First-principles data

1. ZrCs2I6 (Fm-3m), barium at the cesium position (BaCs), doped with 25% barium: PBEsol net spin magnetisation per cell 1 μ_B, maximum spin magnetic moment on a single atom 0.348 μ_B
2. ZrHfSe4 (P-3m1), bromine at the selenium position (BrSe) (next to 3 Zr), 25% Br-doped, under +1.5% (0001) epitaxial strain: LDA (remark: doubtful) net spin magnetisation per cell 0.248 μ_B, maximum spin magnetic moment on a single atom 0.088 μ_B
3. monoclinic HfO2 (P21/c), P substituting for O (3-fold site), 1 in 16: PBE net spin magnetisation per cell 1 μ_B, maximum spin magnetic moment on a single atom 0.367 μ_B
4. AlGaN2 (Cm), neutral vacancy on the gallium sublattice (VGa) (site 2 of 3), simulation box of 36 atoms: PBE net spin magnetisation per cell 3 μ_B, maximum spin magnetic moment on a single atom 0.222 μ_B
5. Si-I, neutral lattice vacancy (VSi), simulation box of 32 atoms: LDA net spin magnetisation per cell 0.001 μ_B, maximum spin magnetic moment on a single atom 0.000 μ_B
6. Al2In4As3Sb3 (P3m1), neutral antisite antimony on the indium sublattice (SbIn) (site 1 of 4), simulation box of 36 atoms: PBE (remark: doubtful) net spin magnetisation per cell 0.222 μ_B, maximum spin magnetic moment on a single atom 0.056 μ_B
7. TiNF (I41md), indium at the titanium position (InTi), 1 out of 10: PBEsol net spin magnetisation per cell 1 μ_B, maximum spin magnetic moment on a single atom 0.223 μ_B
8. monoclinic In2Ge2O7, nitrogen at the oxygen position (NO) (site 3 of 3), 1 out of 21: mBJ net spin magnetisation per cell 1 μ_B, maximum spin magnetic moment on a single atom 0.625 μ_B
9. ZnMgO2 (P3m1), copper at the zinc position (CuZn) (site 2 of 2), 1 out of 8: PBE+U+D3 net spin magnetisation per cell 1 μ_B, maximum spin magnetic moment on a single atom 0.570 μ_B
10. zinc-blende ScN, magnesium at the scandium position (MgSc), doped with 12.5% magnesium: PBEsol net spin magnetisation per cell 0.999 μ_B, maximum spin magnetic moment on a single atom 0.127 μ_B
11. Ca2TeSe (P4/mmm), arsenic at the selenium position (AsSe) (site 1 of 3), 1 out of 8: PBEsol (remark: doubtful) net spin magnetisation per cell 0.299 μ_B, maximum spin magnetic moment on a single atom 0.079 μ_B
12. InGaAlP3 (P3m1), Ge substituting for In, 1 in 4: PBE0 (remark: doubtful) net spin magnetisation per cell 0.490 μ_B, maximum spin magnetic moment on a single atom 0.026 μ_B
13. Ge3Si3N8 (P-6), neutral vacancy on the germanium sublattice (VGe), simulation box of 28 atoms: MS2 net spin magnetisation per cell 4 μ_B, maximum spin magnetic moment on a single atom 0.601 μ_B
14. scheelite-type YAsO4, hafnium at the yttrium position (HfY), 1 out of 4: r2SCAN net spin magnetisation per cell 1 μ_B, maximum spin magnetic moment on a single atom 0.277 μ_B
15. Fe2BiAlO6 (R3), tin at the bismuth position (SnBi), 1 out of 4: PBEsol (remark: doubtful) net spin magnetisation per cell 0.317 μ_B, maximum spin magnetic moment on a single atom 3.635 μ_B
16. Mo2S3Te (P3m1), arsenic at the tellurium position (AsTe), 1 out of 4: PBE0 (remark: doubtful) net spin magnetisation per cell 0.500 μ_B, maximum spin magnetic moment on a single atom 0.082 μ_B
17. TiZrS4 (P21/m), neutral vacancy on the sulfur sublattice (VS) (next to 1 Ti and 2 Zr), simulation box of 24 atoms: PBE (remark: doubtful: the moment doesn't fit the electron count, so bands are partly filled on this k-mesh) net spin magnetisation per cell 1.284 μ_B, maximum spin magnetic moment on a single atom 0.299 μ_B
18. Cs2SiAs2 (Ibam), Sn substituting for As, 25% Sn: PBE (remark: doubtful: the moment doesn't fit the electron count, so bands are partly filled on this k-mesh) net spin magnetisation per cell 0.892 μ_B, maximum spin magnetic moment on a single atom 0.322 μ_B
19. InSc4N5 (R-3m), calcium at the scandium position (CaSc) (site 2 of 2), doped with 25% calcium: LDA (VWN) (remark: doubtful) net spin magnetisation per cell 0.000 μ_B, maximum spin magnetic moment on a single atom 0.000 μ_B
20. HfSe2, neutral vacancy on the selenium sublattice (VSe) in a sheet, simulation box of 36 atoms: r2SCAN (remark: doubtful) net spin magnetisation per cell 0.500 μ_B, maximum spin magnetic moment on a single atom 0.026 μ_B
21. Mg4SiGe (P4/mmm), neutral vacancy on the germanium sublattice (VGe), simulation box of 24 atoms: PBE (remark: doubtful: the moment doesn't fit the electron count, so bands are partly filled on this k-mesh) net spin magnetisation per cell 0.765 μ_B, maximum spin magnetic moment on a single atom 0.012 μ_B
22. In2PSb (P3m1), neutral In vacancy (next to 3 P and 1 Sb), 36-atom cell: PBE (remark: doubtful) net spin magnetisation per cell 0.370 μ_B, maximum spin magnetic moment on a single atom 0.025 μ_B
23. In2CoTi5N2 (I4/mmm), zirconium at the titanium position (ZrTi) (site 2 of 2), doped with 20% zirconium: HSE06 (remark: not the ground state) net spin magnetisation per cell 3.658 μ_B, maximum spin magnetic moment on a single atom 1.557 μ_B
24. monoclinic KO3Cl (P21/m), neutral K vacancy, 40-atom cell: PBEsol net spin magnetisation per cell 1 μ_B, maximum spin magnetic moment on a single atom 0.048 μ_B